First-principles data

r2SCAN+rVV10 shifted to the HSE06 gap gives ZnC2S2O6F6 in R-3 a refractive index in the long-wavelength limit of 1.54, an electronic contribution to the dielectric constant of 2.36, a RI at 589 nm of 1.55, a Δn(λ → ∞) of 0.048, a birefringence value (Δn) at λ = 589 nm of 0.049 and an Abbe number of 81.